compound  symmetry  method  result
monoclinic Sr2YTe3  C2/m  r2SCAN+rVV10  bulk resistivity times mean free path along the axis where the product is largest 33.5 ×10⁻¹⁶ Ω m²
La13Au2  P-1  r2SCAN meta-GGA  bulk resistivity times mean free path along the axis where the product is largest 40.9 ×10⁻¹⁶ Ω m²
tetragonal La5CuAg4  P4/mmm  r2SCAN meta-GGA  bulk resistivity times mean free path along the axis where the product is largest 19.9 ×10⁻¹⁶ Ω m²
orthorhombic EuPdPt  Imma  r2SCAN meta-GGA  bulk resistivity times mean free path along the axis where the product is largest 20.4 ×10⁻¹⁶ Ω m²; current spin polarisation P 13 %
Y5ScCu4  P4/mmm  r2SCAN meta-GGA  bulk resistivity times mean free path along the axis where the product is largest 124 ×10⁻¹⁶ Ω m²
monoclinic Ba2Au2Bi3  C2/m  r2SCAN+rVV10  bulk resistivity times mean free path along the axis where the product is largest 51.3 ×10⁻¹⁶ Ω m²
tetragonal Mn2Pt9Sn  P4/mmm  r2SCAN meta-GGA  bulk resistivity times mean free path along the axis where the product is largest 14.8 ×10⁻¹⁶ Ω m²; current spin polarisation P 22 %
hexagonal YZn2Ga  P63/mmc  r2SCAN meta-GGA  bulk resistivity times mean free path along the axis where the product is largest 38.3 ×10⁻¹⁶ Ω m²
orthorhombic La3PdZn3  Imm2  r2SCAN meta-GGA  bulk resistivity times mean free path along the axis where the product is largest 29.2 ×10⁻¹⁶ Ω m²; current spin polarisation P -8 %
YCu2Sb2  Cmcm  r2SCAN meta-GGA  bulk resistivity times mean free path along the axis where the product is largest 99.2 ×10⁻¹⁶ Ω m²
trigonal CuSnAs  P3m1  r2SCAN meta-GGA  bulk resistivity times mean free path along the axis where the product is largest 33.4 ×10⁻¹⁶ Ω m²
hexagonal La6PtBi2  P-62m  r2SCAN+rVV10  bulk resistivity times mean free path along the axis where the product is largest 62.5 ×10⁻¹⁶ Ω m²; current spin polarisation P -6 %